Computed values

compound	case	functional	remark	result
Si(111), with one H on each top Si atom, then modified (added HCl: 0.9 per nm²)	recoil ejection of Cl from the surface, kick along the outward normal to the Cl atom, which has 1 Cl-Si bond to the surface and lies 0.15 Å below the highest atom, 1.15 nm² cell at 0 K, one trajectory after a recoil of 4.902 eV	r2SCAN molecular dynamics	-	instantaneous restoring force experienced by Cl at time 10.28 fs 2.59 eV/Å; instantaneous restoring force experienced by Cl at time 22.81 fs 2.23 eV/Å; instantaneous restoring force experienced by Cl at time 38.21 fs 1.69 eV/Å; instantaneous restoring force experienced by Cl at time 55.81 fs 0.94 eV/Å; instantaneous restoring force experienced by Cl at time 80.01 fs 0.35 eV/Å
initially bare TiN(100), then modified (N replaced by 3 Cl: 1.4 per nm²)	recoil ejection of Cl from the surface, kick along the outward normal to the Cl atom, which has 4 Cl-Ti bonds to the surface and lies 0.95 Å below the highest atom, 0.71 nm² cell at 0 K, one trajectory after a recoil of 4.784 eV	r2SCAN molecular dynamics	the fragment may still share charge with the slab where its flight was stopped	instantaneous restoring force experienced by Cl at time 10.17 fs 1.52 eV/Å; instantaneous restoring force experienced by Cl at time 21.81 fs 1.86 eV/Å; instantaneous restoring force experienced by Cl at time 35.2 fs 1.62 eV/Å; instantaneous restoring force experienced by Cl at time 48.24 fs 1.30 eV/Å; instantaneous restoring force experienced by Cl at time 65.08 fs 0.82 eV/Å; instantaneous restoring force experienced by Cl at time 87.53 fs 0.44 eV/Å
β-Si3N4(0001) with 6.0 NH2 and 6.0 NH per nm², then modified (NH2 replaced by Cl: 0.7 per nm²)	recoil ejection of Cl from the surface, kick along the outward normal to the Cl atom, which has 1 Cl-Si bond to the surface and lies 0.48 Å below the highest atom, 1.50 nm² cell at 0 K, one trajectory after a recoil of 6.45 eV	r2SCAN molecular dynamics	the fragment may still share charge with the slab where its flight was stopped	instantaneous restoring force experienced by Cl at time 8.8 fs 2.14 eV/Å; instantaneous restoring force experienced by Cl at time 19.3 fs 1.84 eV/Å; instantaneous restoring force experienced by Cl at time 29.8 fs 1.34 eV/Å; instantaneous restoring force experienced by Cl at time 40.3 fs 0.95 eV/Å; instantaneous restoring force experienced by Cl at time 52.3 fs 0.65 eV/Å
ruthenium (0001) (clean starting surface, added chlorine coverage 4.0 nm⁻²)	recoil ejection of Cl from the surface, kick along the outward normal to the Cl atom, which has 3 Cl-Ru bonds to the surface and is outermost, 0.76 nm² cell at 0 K, one trajectory after a recoil of 4.087 eV	r2SCAN molecular dynamics	-	instantaneous restoring force experienced by Cl at time 12.94 fs 2.03 eV/Å; instantaneous restoring force experienced by Cl at time 24.23 fs 1.89 eV/Å; instantaneous restoring force experienced by Cl at time 40.61 fs 1.41 eV/Å; instantaneous restoring force experienced by Cl at time 61.39 fs 0.86 eV/Å; instantaneous restoring force experienced by Cl at time 82.69 fs 0.50 eV/Å
amorphous HfO2 with 6.7 OH per nm², then modified (OH replaced by Cl: 0.8 per nm²)	recoil ejection of Cl from the surface, kick along the outward normal to the Cl atom, which has 1 Cl-Hf bond to the surface and is outermost, 1.19 nm² cell at 0 K, one trajectory after a recoil of 6.414 eV	r2SCAN molecular dynamics	the fragment may still share charge with the slab where its flight was stopped; a learned potential made the glass	instantaneous restoring force experienced by Cl at time 8.8 fs 1.69 eV/Å; instantaneous restoring force experienced by Cl at time 17.8 fs 1.71 eV/Å; instantaneous restoring force experienced by Cl at time 28.3 fs 1.40 eV/Å; instantaneous restoring force experienced by Cl at time 38.8 fs 1.12 eV/Å; instantaneous restoring force experienced by Cl at time 50.8 fs 0.90 eV/Å
copper (110) (clean starting surface, added chlorine coverage 2.8 nm⁻²)	recoil ejection of Cl from the surface, kick along the outward normal to the Cl atom, which has 2 Cl-Cu bonds to the surface and is outermost, 0.72 nm² cell at 0 K, one trajectory after a recoil of 4.061 eV	r2SCAN molecular dynamics	-	instantaneous restoring force experienced by Cl at time 13 fs 2.08 eV/Å; instantaneous restoring force experienced by Cl at time 24.46 fs 1.93 eV/Å; instantaneous restoring force experienced by Cl at time 41.22 fs 1.33 eV/Å; instantaneous restoring force experienced by Cl at time 62.52 fs 0.78 eV/Å; instantaneous restoring force experienced by Cl at time 84.13 fs 0.41 eV/Å; instantaneous restoring force experienced by Cl at time 115.39 fs 0.19 eV/Å